La8LuSc7SbAsSe12S8Br2 in P1, (10-1) surface / r2SCAN / surface energy 0.7 J/m²
NaInSn2Se2S4 in C2/m, silver interstitial defect / r2SCAN+rVV10 / volume that one added Ag atom takes up -9.2 Å³ / change of the cell's net moment with one Ag atom added 0.00 μB